Simulation summary

SrAuP (I-4m2); optPBE-vdW (remark: doubtful: it includes the strain energy of another functional's geometry); E_form: -0.88 eV per atom